## Mn2RhCo5B2 [P4/mbm]
PBE results
cell length a: 8.699 angstrom
cell parameter along the c axis: 2.822 angstrom

## Li2BiNbO6 [R-3], at 2 GPa
PBE results
cell length a: 5.237 angstrom
cell parameter along the c axis: 14.38 angstrom
theoretical density: 6.006 g/cm3
average nearest-neighbor distance: 1.969 angstrom
minimum first-shell distance around Nb: 1.990 angstrom
longest Nb–X distance (X = first-shell neighbor): 1.990 angstrom